{"compound": "gas-phase reaction As(OMe)3 → AsH(OMe)2 + HCHO", "method": "transition-state theory on ωB97M-V//PBE0-D3(BJ)", "remark": "not checked against measurements", "decadic logarithm of k∞ in s⁻¹ at a temperature of 200 °C": -12.3, "decadic logarithm of k∞ in s⁻¹ at a temperature of 300 °C": -7.9, "decadic logarithm of k∞ in s⁻¹ at a temperature of 400 °C": -4.8}
{"compound": "the gas-phase reaction Zr(NMe2)3(StBu) → Zr(NMe2)3(SH) + Me2C=CH2", "method": "transition-state theory on PBE0-D3(BJ)//ωB97M-V", "remark": "not checked against measurements", "decadic logarithm of k∞ in s⁻¹ at a temperature of 200 °C": -9.9, "decadic logarithm of k∞ in s⁻¹ at a temperature of 300 °C": -5.6, "decadic logarithm of k∞ in s⁻¹ at a temperature of 400 °C": -2.7}
{"compound": "gas-phase reaction TeH(iBu) → TeH2 + Me2C=CH2", "method": "transition-state theory on ωB97M(2)//PBE0-D3(BJ)", "remark": "not checked against measurements", "decadic logarithm of k∞ in s⁻¹ at a temperature of 200 °C": -9.6, "decadic logarithm of k∞ in s⁻¹ at a temperature of 300 °C": -5.3, "decadic logarithm of k∞ in s⁻¹ at a temperature of 400 °C": -2.2}
{"compound": "gas-phase reaction PtHMe(cod) → Pt(cod) + CH4", "system": "cod: 1,5-cyclooctadiene", "method": "transition-state theory on ωB97M-V//PBE0-D3(BJ)", "remark": "not checked against measurements; the saddle lies below the separated products", "decadic logarithm of k∞ in s⁻¹ at a temperature of 200 °C": -0.8, "decadic logarithm of k∞ in s⁻¹ at a temperature of 300 °C": 2.3, "decadic logarithm of k∞ in s⁻¹ at a temperature of 400 °C": 4.5}
{"compound": "gas-phase reaction AlH2(NiPr2) → AlH3 + iPrN=CMe2", "method": "transition-state theory on PBE0-D3(BJ)", "remark": "not checked against measurements; the saddle lies below the separated products", "decadic logarithm of k∞ in s⁻¹ at a temperature of 200 °C": -0.1, "decadic logarithm of k∞ in s⁻¹ at a temperature of 300 °C": 2.2, "decadic logarithm of k∞ in s⁻¹ at a temperature of 400 °C": 3.9}
{"compound": "gas-phase reaction SeHPh → Se + C6H6", "method": "transition-state theory on CCSD(T)//PBE0-D3(BJ)", "remark": "not checked against measurements; the products need a change of spin", "decadic logarithm of k∞ in s⁻¹ at a temperature of 200 °C": -9.1, "decadic logarithm of k∞ in s⁻¹ at a temperature of 300 °C": -5.3, "decadic logarithm of k∞ in s⁻¹ at a temperature of 400 °C": -2.6}
{"compound": "gas-phase reaction Hf(MeCp)(OiPr)3 → Hf(MeCp)H(OiPr)2 + Me2CO", "method": "transition-state theory on ωB97M-V//PBE0-D3(BJ)", "remark": "not checked against measurements; the saddle lies below the separated products", "decadic logarithm of k∞ in s⁻¹ at a temperature of 200 °C": -8.5, "decadic logarithm of k∞ in s⁻¹ at a temperature of 300 °C": -4.8, "decadic logarithm of k∞ in s⁻¹ at a temperature of 400 °C": -2.2}
{"compound": "gas-phase reaction Hf(OMe)3(OiPr) → Hf(OH)(OMe)3 + propene", "method": "transition-state theory on PBE0-D3(BJ)", "remark": "not checked against measurements", "decadic logarithm of k∞ in s⁻¹ at a temperature of 200 °C": -15.6, "decadic logarithm of k∞ in s⁻¹ at a temperature of 300 °C": -10.5, "decadic logarithm of k∞ in s⁻¹ at a temperature of 400 °C": -6.8}
{"compound": "the gas-phase reaction Sn(NEtMe)2 → Sn(NHMe)(NEtMe) + C2H4", "method": "transition-state theory on ωB97M-V//PBE0-D3(BJ)", "remark": "not checked against measurements", "decadic logarithm of k∞ in s⁻¹ at a temperature of 200 °C": -16.3, "decadic logarithm of k∞ in s⁻¹ at a temperature of 300 °C": -11.1, "decadic logarithm of k∞ in s⁻¹ at a temperature of 400 °C": -7.4}
{"compound": "gas-phase reaction Se(NEt2)2 → Se(NHEt)(NEt2) + C2H4", "method": "transition-state theory on ωB97M(2)//PBE0-D3(BJ)", "remark": "not checked against measurements", "decadic logarithm of k∞ in s⁻¹ at a temperature of 200 °C": -16.7, "decadic logarithm of k∞ in s⁻¹ at a temperature of 300 °C": -11.4, "decadic logarithm of k∞ in s⁻¹ at a temperature of 400 °C": -7.7}
{"compound": "gas-phase reaction AlCl2(NHiPr) → AlHCl2 + HN=CMe2", "method": "transition-state theory on r²SCAN-D4//PBE0-D3(BJ)", "remark": "not checked against measurements; the saddle lies below the separated products", "decadic logarithm of k∞ in s⁻¹ at a temperature of 200 °C": 0.1, "decadic logarithm of k∞ in s⁻¹ at a temperature of 300 °C": 2.7, "decadic logarithm of k∞ in s⁻¹ at a temperature of 400 °C": 4.3}
{"compound": "gas-phase reaction Sc(OEt)3 → Sc(OH)(OEt)2 + C2H4", "method": "transition-state theory on PBE0-D3(BJ)", "remark": "not checked against measurements", "decadic logarithm of k∞ in s⁻¹ at a temperature of 200 °C": -17.2, "decadic logarithm of k∞ in s⁻¹ at a temperature of 300 °C": -11.8, "decadic logarithm of k∞ in s⁻¹ at a temperature of 400 °C": -8.1}